Calculated properties

At the LDA level, an anatase-type TiO2–SiO2 superlattice with (100) stacking (1 and 1 cation planes in turn, stress-free, space group P21/m, the ideal anatase cell's axes, single domain at 0 K and fixed strain) (remark: the same calculation in r2SCAN+rVV10 missed its lab check) shows a minimum principal static relative permittivity of 10.2, an intermediate principal static relative permittivity of 14.8 and a largest principal static dielectric constant of 15.9.
According to PBEsol, perovskite CaHfO3 ((111) film at +2% biaxial strain, space group P21/c, pseudocubic axes a ≤ b ≤ c, single domain at 0 K and fixed strain) (remark: not checked against measurements) has a minimum principal static relative permittivity of 26.6, an intermediate principal static relative permittivity of 27.8 and a largest principal static dielectric constant of 51.4.
According to r2SCAN+rVV10 with PBEsol's Born charges and ε∞, the perovskite phase of BaCeO3 (stress-free, space group Pnma, pseudocubic axes a ≤ b ≤ c, single domain at 0 K and fixed strain) has a minimum principal static relative permittivity of 25.4, an intermediate principal static relative permittivity of 27.5 and a largest principal static dielectric constant of 28.7.
According to LDA, a cell of 16 MgO formula units in the NaCl structure with 4 Be substituting for Mg (one quasi-random cell, stress-free, space group P1, pseudocubic axes a ≤ b ≤ c, single domain at 0 K and fixed strain) (remark: the same calculation in r2SCAN+rVV10 missed its lab check; r2SCAN+rVV10 misses the rise in permittivity seen in real (Be,Mg)O films) has a minimum principal static relative permittivity of 8.73, an intermediate principal static relative permittivity of 9.04 and a largest principal static dielectric constant of 11.6.
At the LDA level, perovskite SrTiO3 with 1 Zr for Ti in 4 formula units ((001) film at +1% biaxial strain, space group P1, pseudocubic axes a ≤ b, single domain at 0 K and fixed strain) (remark: the same calculation in r2SCAN+rVV10 missed its lab check; for one orientation of the dopants; the cell is polar, so this may be a frozen ferroelectric's response; omits the quantum motion that keeps real SrTiO3 non-polar) shows a minimum principal static relative permittivity of 62.8, an intermediate principal static relative permittivity of 63.0 and a largest principal static dielectric constant of 76.6.
At the LDA level, the perovskite phase of CaTiO3 ((110) film at 0% biaxial strain, space group P-1, pseudocubic axes a ≤ b, single domain at 0 K and fixed strain) (remark: the same calculation in r2SCAN+rVV10 missed its lab check; functionals disagree over twofold along one direction; r2SCAN+rVV10 overestimates undoped CaTiO3's permittivity) shows a minimum principal static relative permittivity of 154, an intermediate principal static relative permittivity of 176 and a largest principal static dielectric constant of 224.
According to PBEsol, rutile-phase TiO2 containing 1 Mg in place of Ti and 1 vacant O site per 8 formula units (lowest arrangement found, (001) film at +2% biaxial strain, space group P1, the ideal rutile cell's axes a ≤ b, single domain at 0 K and fixed strain) (remark: the same calculation in r2SCAN+rVV10 missed its lab check; functionals disagree on whether it's polar; the cell is polar, so this may be a frozen ferroelectric's response; undoped rutile TiO2 comes out much too soft) has a minimum principal static relative permittivity of 65.2, an intermediate principal static relative permittivity of 118 and a largest principal static dielectric constant of 166.
According to PBEsol, a perovskite CaTiO3 supercell of 8 formula units with 1 Ca vacancy and 1 O vacancy (lowest arrangement found, stress-free, space group P1, pseudocubic axes a ≤ b ≤ c, single domain at 0 K and fixed strain) (remark: the same calculation in r2SCAN+rVV10 missed its lab check; functionals disagree over twofold along one direction; functionals give different space groups; the cell is polar, so this may be a frozen ferroelectric's response; r2SCAN+rVV10 overestimates undoped CaTiO3's permittivity) has a minimum principal static relative permittivity of 42.9, an intermediate principal static relative permittivity of 76.5 and a largest principal static dielectric constant of 101.
At the r2SCAN+rVV10 with PBEsol's Born charges and ε∞ level, anatase-type TiO2 containing 1 oxygen vacancy and 2 Ti-site Gd for every 16 formula units (lowest arrangement found, stress-free, space group P1, the ideal anatase cell's axes a ≤ b, single domain at 0 K and fixed strain) (remark: this method missed its lab check; the anatase cell is probably only metastable; the cell is polar, so this may be a frozen ferroelectric's response) shows a minimum principal static relative permittivity of 20.9, an intermediate principal static relative permittivity of 36.1 and a largest principal static dielectric constant of 49.2.
At the r2SCAN+rVV10 with PBEsol's Born charges and ε∞ level, rutile-phase TiO2 containing 2 La in place of Ti and 1 vacant O site per 8 formula units (lowest arrangement found, (101) film clamped to the lattice of SnO2, space group P1, the ideal rutile cell's axes, single domain at 0 K and fixed strain) (remark: this method missed its lab check; the rutile cell is probably only metastable; the rutile cell is partly reconstructed; for one orientation of the dopants; undoped rutile TiO2 comes out much too soft) shows a minimum principal static relative permittivity of 14.4, an intermediate principal static relative permittivity of 24.2 and a largest principal static dielectric constant of 30.8.
At the LDA level, rutile-phase TiO2 containing 2 Sc in place of Ti and 1 vacant O site per 8 formula units (lowest arrangement found, (101) film clamped to the lattice of MoO2, space group P1, the ideal rutile cell's axes, single domain at 0 K and fixed strain) (remark: the same calculation in r2SCAN+rVV10 missed its lab check; undoped rutile TiO2 comes out much too soft) shows a minimum principal static relative permittivity of 18.0, an intermediate principal static relative permittivity of 38.0 and a largest principal static dielectric constant of 70.4.
According to PBEsol, the 8-formula-unit perovskite SrHfO3 cell containing 1 Ga and 1 Ta in place of Hf atoms (lowest arrangement found, stress-free, space group P-1, pseudocubic axes a ≤ b ≤ c, single domain at 0 K and fixed strain) (remark: the same calculation in r2SCAN+rVV10 missed its lab check) has a minimum principal static relative permittivity of 28.2, an intermediate principal static relative permittivity of 31.3 and a largest principal static dielectric constant of 40.0.